crystal & space group & system & theory & solution energy of Sm on the Ag site [eV] & solution energy of Sm on the Ag site at saturation [eV] & change in supercell volume on replacing one silver atom with samarium [Å3] & Eb(Sm_Ag–vacancy) [eV] \\
\hline
AgAu2 & Immm & dilute Sm dopant & r2SCAN meta-GGA & -2.08 & 1.02 & 11.8 & 0.35 \\